Simulation summary

r2SCAN predicts that the point defect Na_Ga in monoclinic gallium oxide (on the Ga site with 6 O neighbours at a mean 2.00 Å, net spin 1 μB at charge +1 and 0 μB at charge 0) (remark: the spin is unsure; such values missed their lab check) has a ħΩ (charge +1, +1/0 configuration coordinate) of 28 meV, a relaxation energy in charge state 0, from the equilibrium geometry of charge state +1 of 0.64 eV, a Huang-Rhys parameter for charge state 0, from the relaxed geometry of charge state +1 of 13, a ħΩ (charge 0, +1/0 configuration coordinate) of 35 meV and an emission linewidth at 0 K for electron capture by the +1 charge state of 0.46 eV.